Simulation summary

[DFT-HSE06] AuLaAs (space group P3m1), neutral missing La atom, cell size N_atoms = 27: electronic density of states near the Fermi level (within about 0.4 eV) = 0.342 states/eV per atom
[r2SCAN+rVV10] Pt5Mn (space group C2/m) (remark: not the ground state): electronic density of states near the Fermi level (within about 0.4 eV) = 0.968 states/eV per atom, spin polarisation in the vicinity of the Fermi level = 16.27 %, maximum atom-resolved spin moment = 4.154 μB